Compound, Symmetry, Case, Theory, V/N [Å³ per atom]
AgCu4NiSn2, Pmm2, -3% uniaxial strain along [010], r2SCAN meta-GGA, 14.5